DFT results

RbKNaAs [P6₃mc] by DFT-PBEsol => optical extinction coefficient at a wavelength of 193 nm 0.643
C₁₀H₈FNO₂S [P1̄] by rVV10 => enthalpy of formation -0.22 eV/atom
AgCo4 [I4/m], -3% biaxial strain in the (001) plane by DFT-PBEsol => magnetic moment 1.30 μB/atom
Sc₃S₄ [Cmmm] by r2SCAN-L => enthalpy of formation -2.15 eV/atom